| Compound | System | Method | Remark | Standard Gibbs energy change (ΔG°, 25 °C) [kJ mol⁻¹] |
|---|---|---|---|---|
| the aqueous conversion of [Cu(C10H12N2O8)(H2O)]³⁻ (distorted trigonal bipyramidal, singlet, ligand bound by 2 amine N and 2 carboxyl O) to [Cu(C10H12N2O8)]³⁻ (trigonal bipyramidal, singlet, ligand bound by 2 amine N and 3 carboxyl O) | balanced by liquid water; ligand, in any protonation state: ethylenediaminetetraacetate | LC-ωPBE-D3(BJ)/SMD//B3LYP-D4 with no outer waters | not checked against measurements | -11.1 |
| aqueous conversion of [In(H2NSO3)(H2O)5]²⁺ (octahedral, singlet, ligand bound by 1 amide N) to [In(H2NSO3)(H2O)6]²⁺ (pentagonal bipyramidal, singlet, ligand bound by 1 amide N) | balanced by liquid water; ligand, in any protonation state: sulfamate | r²SCAN-D4/SMD//B3LYP-D4 with no outer waters | not checked against measurements | 16.3 |
| aqueous conversion of [In(HP2O7)(OH)(H2O)3]⁻ (octahedral, singlet, ligand bound by 2 phosphoryl O, protonated at phosphoryl O) to [In(HP2O7)(OH)(H2O)2]⁻ (trigonal bipyramidal, singlet, ligand bound by 2 phosphoryl O, protonated at phosphoryl O) | balanced by liquid water; ligand, in any protonation state: pyrophosphate | LC-ωPBE-D3(BJ)/SMD//B3LYP-D4 with no outer waters | not checked against measurements | 12.1 |
| aqueous conversion of [MoO2(O2)(H2O)2] (trigonal prismatic, singlet, ligand bound by 2 O) to [MoO(O2)(OH)2(H2O)] (octahedral, singlet, ligand bound by 2 O) | balanced by liquid water; ligand, in any protonation state: peroxide | ωB97M-V/SMD//B3LYP-D4 with 12 explicit outer waters and a learned potential's vibrations | not checked against measurements; unsure by about 10 kJ/mol | 42.0 |
| aqueous conversion of [Hf(OH)2(H2O)6]²⁺ (dodecahedral, singlet) to [Hf(OH)2(H2O)5]²⁺ (pentagonal bipyramidal, singlet) | atom balance closed with H2O(liq) | PBE0-D3(BJ)/SMD//B3LYP-D4 with no outer waters | not checked against measurements | -17.0 |
| aqueous conversion of [Co(C2H3N4)(H2O)5]⁺ (octahedral, quartet, ligand bound by 1 ring N) to [Co(C2H4N4)(OH)(H2O)4]⁺ (octahedral, quartet, ligand bound by 1 ring N, protonated at ring N) | balanced by liquid water; ligand, in any protonation state: 3-amino-1,2,4-triazole | r²SCAN-D4/SMD//B3LYP-D4 with no outer waters | not checked against measurements | 0.4 |
| the aqueous conversion of [In(C7H6N2)(H2O)5]³⁺ (octahedral, singlet, ligand bound by 1 ring N, protonated at ring N) to [In(C7H6N2)(H2O)6]³⁺ (pentagonal bipyramidal, singlet, ligand bound by 1 ring N, protonated at ring N) | balanced by liquid water; ligand, in any protonation state: benzimidazole | LC-ωPBE-D3(BJ)/SMD//B3LYP-D4 with no outer waters | not checked against measurements | 29.1 |
| the aqueous conversion of [TaO(C6H4O2)(OH)2(H2O)]⁻ (octahedral, singlet, ligand bound by 2 phenolic O) to [Ta(C6H4O2)(OH)4]⁻ (octahedral, singlet, ligand bound by 2 phenolic O) | balanced by liquid water; ligand, in any protonation state: catecholate | ωB97M-V/SMD//B3LYP-D4 with 12 explicit outer waters and a learned potential's vibrations | not checked against measurements; unsure by about 10 kJ/mol | 5.0 |
| aqueous conversion of [RuF5(OH)]³⁻ (octahedral, doublet) to [RuF5(OH)]³⁻ (octahedral, quartet) | - | PBE0-D3(BJ)/SMD//B3LYP-D4 with no outer waters | not checked against measurements | 62.8 |
| aqueous conversion of [Sr(HPO4)(H2O)7] (square antiprismatic, singlet, ligand bound by 1 phosphoryl O, protonated at phosphoryl O) to [Sr(HPO4)(H2O)6] (pentagonal bipyramidal, singlet, ligand bound by 1 phosphoryl O, protonated at phosphoryl O) | balanced by liquid water; ligand, in any protonation state: phosphate | r²SCAN-D4/SMD//B3LYP-D4 with no outer waters | not checked against measurements | 12.4 |
| aqueous conversion of [Co(C2H8N2)2(H2O)2]²⁺ (octahedral, quartet, ligand bound by 4 amine N) to [Co(C2H8N2)2(H2O)2]²⁺ (octahedral, doublet, ligand bound by 4 amine N) | ligand, in any protonation state: ethylenediamine | r²SCAN-D4/SMD//B3LYP-D4 with no outer waters | not checked against measurements | -8.8 |
| aqueous conversion of [Cu(CH2N5)2]⁻ (linear, singlet, ligand bound by 2 ring N) to [Cu(CH2N5)2(H2O)]⁻ (T-shaped, singlet, ligand bound by 2 ring N) | balanced by liquid water; ligand, in any protonation state: 5-aminotetrazolate | ωB97M-V/SMD//B3LYP-D4 with 12 explicit outer waters and a learned potential's vibrations | not checked against measurements; unsure by about 10 kJ/mol | 7.0 |